DFT results

Calculations on the titanium interstitial in β-silicon nitride (charge 0, spin 1, about Ci symmetry, nucleus: Ti with 6 N at 2.44 to 2.46 Å and 6 Si at 2.71 to 2.81 Å, part of the defect and with the most spin) with HSE (remark: transition-metal guests' couplings missed their lab check; this charge is never the stable one; much of the isotropic part may be the PAW potential's error; the orbital term is left out, and may be large) yield a smallest-magnitude principal value of the ⁴⁷Ti hyperfine tensor of -4.68 MHz, an intermediate-magnitude principal value of the ⁴⁷Ti hyperfine tensor of -12.5 MHz, a largest-magnitude principal value of the ⁴⁷Ti hyperfine tensor of -19.2 MHz and a core spin-polarisation contribution to the ⁴⁷Ti Fermi contact term of 37.3 MHz.

With ωB97M-V/C-PCM//B3LYP-D4, we obtain for hydrolysis of the Si–N bond in the silicon nitride cluster model Si(NHSiH3)3-NH2 by water in aqueous solution (3 additional explicit water molecules, pure water, associative mechanism) (remark: this method missed its lab check; in ωB97M-V/SMD it lies below a neighboring minimum, so is no barrier from that side) a ΔG of TS2 vs. separated reactants (Si–N cleavage, 25 °C) of 3.6 kJ/mol.

With transition-state theory on r2SCAN+rVV10, we obtain for the reaction Ru(PhEt)(Et-chd) → RuC8H12* + C8H10* (Ru(PhEt)(Et-chd) = (1-ethyl-1,4-cyclohexadiene)(ethylbenzene)ruthenium) on amorphous Ta2O5 with 4.7 OH per nm² (1.27 nm² cell, gas at 10 Pa) (remark: this method missed its lab check on sticking probabilities; a lower path may exist; crowded by its periodic images; one patch of a glass that a learned potential made; the saddle may be that of another motion; the slab has a lower form; with estimated vibrations) a base-10 logarithm of the Arrhenius A factor for reaction from the adsorbed precursor state in s⁻¹ at 250 °C of 11.7 and a lg(k/s⁻¹) for the reaction starting from the adsorbed state, 250 °C of -5.4.

With r2SCAN+rVV10, we obtain for a Si atom (in SiH3; bonded to 3 H, and to O of the surface) of the adsorbed product of the step O-H* + Si2H6 → O-SiH3* + SiH4 on am-SiO2 with a surface OH concentration of 4.1 per nm² (adsorption density 0.69 nm⁻²) (remark: one small patch, and a learned potential made the glass; the surface is metastable, as it has a lower form; the product may have lower forms) a length of the Si–H bond of 1.48 Å, a Si–O bond length to the surface of 1.64 Å and a height h above the top non-H atom of the adsorbate-free slab of 0.4 Å.

Calculations on a Ga atom (bonded to 5 O; to 4 O without the defect; 2.87 Å from the defect) at interstitial H (charge -1; as a hydroxyl; nearest metals Zn at 2.3 Å, In at 2.6 Å, In at 2.7 Å, In at 2.8 Å and Ga at 2.9 Å) in underdense amorphous InGaZnO4 of density 4.75 g/cm³ with LAK on r2SCAN geometries (remark: such values missed their lab check; a learned potential made the glass; metals trap two of the electrons, and in HSE06 such forms are almost never as stable as charge +1; includes a lasting rearrangement of the glass) yield a quadrupole interaction constant C_Q of the ⁷¹Ga nucleus of 16.1 MHz.

Calculations on orthorhombic TaRhSi (Pnma, No. 62) (after r2SCAN structural relaxation, unit cell with b < a < c) with r²SCAN yield a vF (Fermi-surface average) of 3.28 ×10⁵ m/s.

With ωB97M-V/C-PCM//B3LYP-D4, we obtain for the aqueous reaction SiF3-OH + H3PO4 (Si-O bond cleavage) (extra explicit waters: 3, etchant: 1 M, mechanism: associative) (remark: this method missed its lab check) a ΔGRC relative to isolated reactants (T = 25 °C) of 12.3 kJ/mol, a relative Gibbs energy of intermediate 1 (adduct, 25 °C, separated reactants = 0) of 16.9 kJ/mol, a ΔG of TS2 vs. separated reactants (Si–O formation, 25 °C) of 35.6 kJ/mol, a Gibbs free energy change from the separated reactants to the second intermediate, an adduct, at 25 °C of 17.7 kJ/mol, a G(INT3, adduct) − G(separated reactants) at 25 °C of 15.6 kJ/mol and a Gibbs free energy change at 25 °C on going from the separated reactants to transition state 4 (breaking of the Si-O bond) of 41.9 kJ/mol.

Calculations on a single gas-phase pair of neutral Cs and Hf atoms (head-on approach along the lowest potential curve found, at the stated c.m. energy) with scalar-relativistic MP2 (remark: not checked against measurements) yield an apsis of the collision at 300 eV of 1.009 Å.

With RPBE//rev-vdW-DF2, we obtain for the reaction Ru(EtCp)* + O* → Ru(cyclo[C(CH2CH3)CCHCHCH])* + OH* on Ru(10-15) (remark: the barrier may be far too high, as the path may not begin at the reactant's lowest pose) an activation barrier from reactants adsorbed at infinite separation of 1.59 eV.

With r²SCAN, we obtain for antipolar orthorhombic (Pbca) Hf0.5Zr0.5O2 with Ba on 6.25% of the cation sites and compensating vacancies on 3.12% of the O sites (stress-free, one quasi-random Hf15Zr15Ba2O62 cell) (remark: not checked against measurements) a total energy relative to the ferroelectric orthorhombic phase (Pca21) of -22.8 meV per formula unit.

Calculations on an O vacancy in amorphous In-Ga oxide (In:Ga = 2:1) (180-atom sample no. 8) with HSE06 + transition-state theory with r2SCAN prefactors (remark: a learned potential made the glass; not checked against measurements; the highest saddle's energy is only estimated) yield an Ea of defect diffusion in charge state +2, 100–400 °C of 1.18 eV and a log D0 (base 10, D0 in cm²/s) from the Arrhenius relation D = D0 exp(-Ea/kT), q = +2, 100 to 400 °C of -1.5.

With r²SCAN, we obtain for an O atom (bonded to 4 Zn at 1.92 to 2.03 Å) in amorphous In-Zn oxide (In:Zn = 1:2) (defect-free, quenched sample 1) (remark: such values missed their lab check; a learned potential made the glass) a ¹⁷O quadrupolar coupling constant C_Q of -1.09 MHz and an asymmetry parameter η of the electric field gradient tensor of 0.14.

With GGA-PBEsol, we obtain for the band of the symmetric Mo-O stretch of O bonded to Hf and Mo (mixed with the skeletal bend at Hf bonded to seven O; one mode per cell) at the reacting site after the step O-H* + MoO2Cl2 → O-MoO2Cl* + HCl on hydroxylated monoclinic HfO2(-111), with 2.3 terminal OH and 2.3 bridging OH per nm² (1.3 nm² cell) (remark: the product may have lower forms) an average bond length for the stretching mode of 1.762 Å.

Calculations on a polar o-phase (Pca21) Hf0.5Zr0.5O2 (100) film with 6 layers of metal ions and vacuum on both sides ([001] polar axis, layer-by-layer Hf/Zr ordering, adsorbate-free (1×2) cell) with r2SCAN+rVV10 (remark: the same calculation in HSE06 missed its lab check; the k-mesh can miss a band edge) yield a bulk-based ionization potential (IP) of the positive polar face of 7.79 eV and an ionization energy (IE) from the bulk VBM at the face with negative polarization charge of 7.98 eV.

With r2SCAN+rVV10, we obtain for Y in place of Hf paired with a vacancy of O at the 180° domain wall on (100) in polar orthorhombic (Pca21) Hf0.5Zr0.5O2 (with the tetragonal pattern reversed and the polar layers in register, cations ordered in planes that alternate along c, charge +1, defect at (0, 0, 0) and (0.25, -0.25, 0.25) of the non-polar parent's cell, 3-fold O site, one defect per 51 Å² of wall) (remark: not checked against measurements; the wall slides freely from some places; uncorrected for its images' field, which can attract the wall) a binding energy between defect and domain wall, Eb > 0 for attraction of 1.267 eV.

With r2SCAN on r2SCAN+rVV10 geometries, we obtain for an F atom (bonded to 3 Mo of the surface) of reacted SiF4 (split into F3Si (on O) and F (on Mo)) on p(2×1)-O/Mo(110) (0.5 ML, threefold hollow) (adsorption density 0.89 nm⁻²) (remark: other products may be lower) an atoms-in-molecules (AIM) charge on F in the ground state of -0.73 e, a Bader charge on F in the core-hole state, including the charge of the hole of -0.07 e and a number of electrons gained by the adsorbate on core-hole formation from Bader analysis, which overestimates the charge transfer of 0.35.